Computed values

Crystal; System; Functional; Remark; ΔE_diss(0 K) [eV]
the gas-phase dissociation dmae⁺ (rearranged) → (CH3)2NCH2CHO + H⁺; parent molecule: 2-dimethylaminoethoxyl radical; ωB97M-V//ωB97X-D3(BJ); not checked against measurements; 9.38
gas-phase dissociation BBr3(SMe2)⁺ (in loosely held pieces) → BBr3⁺ + Me2S; -; ωB97M-V//ωB97X-D3(BJ); "not checked against measurements; DFT may falsely share the charge between the ion's pieces"; 2.26
gas-phase dissociation GaMe2Et⁻ → GaMe2 + C2H5⁻; -; ωB97M-V//ωB97X-D3(BJ); "not checked against measurements; the ion is at best metastable"; 3.07
gas-phase reaction BiI2⁻ → BiI⁻ + I; -; ωB97M-V//ωB97X-D3(BJ); "not checked against measurements; a ground state's spin is unsure"; 2.36
gas-phase dissociation Ta(NtBu)(OH)2⁻ → Ta(NtBu)(OH)⁻ + OH; -; ωB97M-V//ωB97X-D3(BJ); not checked against measurements; 5.40
the gas-phase dissociation Cu(O2CH)⁻ (rearranged) → Cu⁻ + O2CH; -; ωB97M-V//ωB97X-D3(BJ); not checked against measurements; 3.73
gas-phase OH elimination from PtO(OH)⁻ yielding PtO⁻; -; ωB97M-V//ωB97X-D3(BJ); not checked against measurements; 4.14
gas-phase dissociation Zr(OEt)3⁺ → Zr(OEt)2 + OEt⁺ (rearranged); -; ωB97M-V//ωB97X-D3(BJ); "not checked against measurements; a ground state's spin is unsure; spin-contaminated"; 5.62
Y(NH2)2⁻(g) → Y(NH2)(g) + NH2⁻(g); -; ωB97M-V//ωB97X-D3(BJ); not checked against measurements; 3.67
gas-phase NCO elimination from ScCl2(NCO)⁻ yielding ScCl2⁻; -; ωB97M-V//ωB97X-D3(BJ); not checked against measurements; 5.49
O⁻ + TaO(OH) dissociation channel of isolated TaO2(OH)⁻; -; ωB97M-V//ωB97X-D3(BJ); "not checked against measurements; spin-contaminated"; 7.41
the gas-phase dissociation SeF2⁺ → SeF + F⁺; -; ωB97M-V//ωB97X-D3(BJ); not checked against measurements; 11.14
gas-phase dissociation RhMe(CO)3⁺ → Rh(CO)3⁺ + CH3; -; ωB97M-V//ωB97X-D3(BJ); not checked against measurements; 1.64
gas-phase dissociation SiEt3Cl⁺ → SiEt3 + Cl⁺; -; ωB97M-V//ωB97X-D3(BJ); not checked against measurements; 9.10
TiH3(SH)⁻(g) → TiH3(g) + SH⁻(g); -; ωB97M-V//ωB97X-D3(BJ); not checked against measurements; 2.86
gas-phase dissociation Me2S⁺ → SMe + CH3⁺; parent molecule: dimethyl sulfide; ωB97M-V//ωB97X-D3(BJ); not checked against measurements; 4.28
gas-phase dissociation MnCp(NH2)⁻ → MnCp⁻ + NH2; -; ωB97M-V//ωB97X-D3(BJ); not checked against measurements; 2.88
gas-phase dissociation TiCp(NMe2)⁺ (rearranged) → Ti(NMe2) + Cp⁺; -; ωB97M-V//ωB97X-D3(BJ); "not checked against measurements; a ground state's spin is unsure"; 7.07
gas-phase dissociation AlH(SiMe3)⁺ → AlH + SiMe3⁺; -; ωB97M-V//ωB97X-D3(BJ); not checked against measurements; 1.56
gas-phase reaction MoOBr4⁻ → MoBr4⁻ + O; -; ωB97M-V//ωB97X-D3(BJ); "not checked against measurements; unsure, as CCSD(T) disagrees"; 5.95
formation of the H⁺ fragment ion from gaseous Ta(O)H⁺ by neutral loss of TaO; -; ωB97M-V//ωB97X-D3(BJ); "not checked against measurements; a ground state's spin is unsure"; 8.17
formation of the Cl⁺ fragment ion from gaseous IrCl(CO)2⁺ by neutral loss of Ir(CO)2; -; ωB97M-V//ωB97X-D3(BJ); not checked against measurements; 7.50
the gas-phase dissociation AlMe2(SH)⁻ → AlMe(SH)⁻ + CH3; -; ωB97M-V//ωB97X-D3(BJ); not checked against measurements; 2.19
gas-phase dissociation VO(OMe)⁺ → VO⁺ + OCH3; -; ωB97M-V//ωB97X-D3(BJ); "not checked against measurements; unsure, as CCSD(T) disagrees"; 3.40
gas-phase dissociation 4-FC6H4NH2⁺ → C6H4F (SMILES Fc1cc[c]cc1) + NH2⁺; parent molecule: 4-fluoroaniline; ωB97M-V//ωB97X-D3(BJ); not checked against measurements; 8.00
gas-phase dissociation Rh(C5Me5)(C2H4)⁺ → Rh(C2H4) + C5Me5⁺; -; ωB97M-V//ωB97X-D3(BJ); not checked against measurements; 4.06
gas-phase dissociation HfCl3(dmp)⁻ → HfCl3 + dmp⁻; dmp: 3-dimethylaminopropyl; ωB97M-V//ωB97X-D3(BJ); not checked against measurements; 4.56
gas-phase dissociation RuCpEt(CO)⁺ → RuCpEt⁺ + CO; -; ωB97M-V//ωB97X-D3(BJ); not checked against measurements; 1.53
the gas-phase dissociation TeO2Br⁺ (rearranged) → TeOBr⁺ + O; -; ωB97M-V//ωB97X-D3(BJ); not checked against measurements; 2.02
the gas-phase dissociation ZrClBr⁻ → ZrCl + Br⁻; -; ωB97M-V//ωB97X-D3(BJ); "not checked against measurements; a ground state's spin is unsure"; 2.99
gas-phase dissociation InMe2(NMe2)⁻ → InMe2 + NMe2⁻; -; ωB97M-V//ωB97X-D3(BJ); not checked against measurements; 2.52
formation of the H⁺ fragment ion from gaseous GaH2(OH)⁺ by neutral loss of GaH(OH); -; ωB97M-V//ωB97X-D3(BJ); not checked against measurements; 6.35